Task: estimate the r2SCAN+rVV10 result for the reaction O-H* + Sn(hmds)2 → O-Sn(hmds)* + SiMe3(NHSiMe3) (first ligand exchange; hmds = bis(trimethylsilyl)amido) on hydroxylated rutile SnO2(110), with 4.7 terminal OH and 4.7 bridging OH per nm² (1.29 nm² cell) (remark: other bonds change too; sensitive to the slab's thickness).
Answer: ZPE(separated products) − ZPE(separated reactants) -0.01 eV

Task: estimate the r2SCAN+rVV10 result for the reaction Hf-O + HCl → Hf-Cl + H-O of one molecule with one Hf-O bond in amorphous HfAl2O5 (at one 2.07 Å bond picked as typical, with the attacked Hf bonded to 7 O, and the leaving O to 1 Al and 2 Hf at angles of 109° and 114° to the bond) (remark: a learned potential made the glass; other bonds change too; the molecule falls apart with no barrier; the attacked bond doesn't fully break).
Answer: ZPVE contribution to the reaction energy ΔEr (w.r.t. the gas-phase reactant and guest-free glass) 0.17 eV

Task: estimate the r2SCAN+rVV10 result for the reaction La-O + HBr → La-Br + H-O of one molecule with one La-O bond in amorphous La2Si2O7 (at one 2.64 Å bond picked for a low product, with the attacked La bonded to 9 O, and the leaving O to 3 La at angles of 95° and 138° to the bond) (remark: a learned potential made the glass; other bonds change too; the molecule falls apart with no barrier; the attacked bond doesn't fully break).
Answer: ZPVE contribution to the reaction energy ΔEr (w.r.t. the gas-phase reactant and guest-free glass) 0.16 eV

Task: estimate the r2SCAN+rVV10 result for the etch step (*Si)SiF3 + Cl2(g) → *SiCl + SiClF3(g) (Cl2 breaking the last Si-Si back bond; once the site has reacted with 2 F2) on Si(111) with a single fluorine atom chemisorbed on each first-layer silicon atom (1.15 nm² cell) (remark: an adsorbed atom starts beneath the surface; may include the relief of strain in an etched pit).
Answer: ΔE_ZPE (separated reactants → separated products) 0.02 eV

Q: What does r2SCAN+rVV10 give for the ligand transfer O* + Hhfac → O-H* + hfac*, which hands hfac to a top Y atom (originally bonded to 5 O) on pristine bixbyite Y2O3(111) surface (1.94 nm² cell)?
A: The change in zero-point energy from the separated reactants to the product is -0.03 eV.

Q: What does r2SCAN+rVV10 give for the etch step CHF3(g) → CHF2 (on 3 Ti) + F (on 3 Ti) (CHF3 breaking its C-F bond) on clean TiN(111) surface with titanium termination (0.93 nm² cell) (remark: its electronic state is in doubt; r2SCAN+rVV10's magnetism here may be an artefact)?
A: The change in zero-point energy from the separated reactants to the product is -0.11 eV.

Task: estimate the r2SCAN+rVV10 result for the etch step *InCl2 + Cl2(g) → *InCl2-Cl + Cl (on 1 As) (Cl2 splitting its Cl-Cl bond; once the site has reacted with 2 Cl2) on clean InAs(110) surface (1.57 nm² cell) (remark: other bonds change too; the product isn't quite the equation's).
Answer: change in zero-point energy from the separated reactants to the product 0.03 eV

Task: estimate the r2SCAN+rVV10 result for the reaction O-H* + Si2Cl6 → O-Si(SiCl3)Cl2* + HCl (first ligand exchange; SiCl3 = trichlorosilyl) on OH-terminated anatase TiO2(001) with 4.7 terminal OH groups per nm² (1.28 nm² cell) (remark: other bonds change too).
Answer: ZPE(separated products) − ZPE(separated reactants) -0.09 eV